Computed values

Si: silicon with 1 F and 1 Sn added, and 3 Si removed, in charge state −1, structure 2d2a2c was studied in r2SCAN, where its E_rel (start = 0) equals -1.18 eV.
Within PBEsol, 4H-SiC with 3 H added and 1 Si removed (q = +1, structure 462057) is found to have an E_rel (start = 0) of -2.37 eV.
Al2O3: α-Al2O3 with 1 Hf added, and 1 Al and 2 O removed, in charge state +1, structure dbd3cf was studied in r2SCAN, where its E_rel (start = 0) equals -0.32 eV.
Within PBEsol, the defect complex in monoclinic HfO₂ obtained by removing 1 Hf and introducing 1 Ti and 2 H (structure 121563) is found to have an E_rel (start = 0) of -1.85 eV.
TiN: the TiN(001) surface with 1 O, 1 Si, 2 Ti and 2 H added, and 1 N removed, structure 045fa3 was studied in PBEsol, where its E_rel (start = 0) equals 1.89 eV.
Ru: the Ru(0001) surface with 1 F and 2 Ru added, structure b8114a was studied in PBEsol, where its E_rel (start = 0) equals -0.15 eV.
Within r2SCAN, ZrO2: monoclinic ZrO2 with 2 O, 1 Si and 1 H added, and 1 Zr removed, in charge state −1, structure 015c2c is found to have an E_rel (start = 0) of -1.89 eV.
Within PBEsol, model 861851 of an alpha-quartz SiO₂ cell with 2 oxygen and 2 hydrogen atoms inserted is found to have an E_rel (start = 0) of 0.17 eV.
MgO: MgO with 1 C and 2 H added, and 1 Mg removed, in charge state +2, structure 3c30a8 was studied in PBEsol, where its E_rel (start = 0) equals -5.62 eV.
Within r2SCAN, AlN: AlN with 2 C and 1 H added, structure 7afd7b is found to have an E_rel (start = 0) of -0.50 eV.
In2O3: In2O3 with 2 F and 1 H added, in charge state −1, structure 8f7739 was studied in PBEsol, where its E_rel (start = 0) equals 0.07 eV.
GaN: GaN with 2 N added, in charge state +1, structure adc547 was studied in PBEsol, where its E_rel (start = 0) equals 0.95 eV.
Within PBEsol, GaAs: GaAs with 1 Te added and 3 As removed, in charge state −1, structure c904b8 is found to have an E_rel (start = 0) of -0.47 eV.
InP: InP with 2 N added, and 2 In and 1 P removed, structure 43dad5 was studied in PBEsol, where its E_rel (start = 0) equals 0.08 eV.
WSe2: monolayer WSe2 with 2 O added and 1 Se removed, structure 992b25 was studied in r2SCAN, where its E_rel (start = 0) equals -0.31 eV.
Within PBEsol, MoS2: monolayer MoS2 with 2 Ni and 1 Re added, and 1 Mo and 1 S removed, structure 2d9d51 is found to have an E_rel (start = 0) of 0.04 eV.